Calculated properties

According to HSE06 ΔSCF on r2SCAN+rVV10 geometries, an F atom (in F3Si; bonded to Si; one of 2 alike) of reacted SiF4 (split into F3Si (on Hf and O) and F (on Hf)) on fluorinated m-HfO2(001) with 7.6 bridging F/nm² (adsorption density 0.95 nm⁻²) (remark: its lab check passed, but had no case like this; one of several forms of this termination; the surface is metastable, as it has a lower form; other products may be lower) has an E_B(F 1s) (adsorbate-free surface E_vac = 0, calibrated to one experimental line) of 693.26 eV.